Computed values

Compound; Symmetry; System; Theory; Remark; Lanthanum-139 principal hyperfine constant closest to zero [MHz]; Intermediate-magnitude principal value of the ¹³⁹La hyperfine tensor [MHz]; Largest-magnitude principal value of the ¹³⁹La hyperfine tensor [MHz]
hexagonal La₂O₃; P3̄m1; Si-for-La substitution neighboring the La vacancy (Si_La–V_La), charge -1, spin 1/2, about C1 symmetry, nucleus: La with 7 O at 2.37 to 3.04 Å, 3.04 Å from the atom with the most spin; hybrid DFT (HSE06); "this charge is never the stable one; the isotropic part lacks core polarization"; -2.19; -2.30; 2.67